Within r2SCAN meta-GGA, a Zn atom (bonded to 4 O; 2.74 Å from the defect) at an O vacancy holding one H (charge -1; as H on metal; the missing O was bonded to 2 In and 2 Zn; nearest metals Zn at 1.9 Å, In at 2.1 Å, In at 2.3 Å, Zn at 2.7 Å and Zn at 3.2 Å) in amorphous In-Zn oxide (In:Zn = 1:2) (remark: such values missed their lab check; a learned potential made the glass; it may ionize in a larger cell; metals trap two of the electrons, and in HSE06 such forms are almost never as stable as charge +1) is found to have a C_Q(⁶⁷Zn) of 23.2 MHz and an EFG asymmetry parameter η of 0.32.
The ligand transfer F* + Si(CH3)3(NMe2) → NMe2* + SiF(CH3)3, which hands NMe2 to a top In atom (originally bonded to 6 F) on InF<sub>3</sub>(01-12) (surface area of 1.17 nm² per cell) was studied in RPBE//r2SCAN+rVV10 (remark: not checked against measurements), where its initial-state adsorption energy E<sub>ads</sub> (negative values indicate binding) equals 0.48 eV, its E<sub>rxn</sub>, isolated reactants to isolated products equals -0.39 eV and its energy of the adsorbed product state with respect to the separated reactants equals 0.29 eV.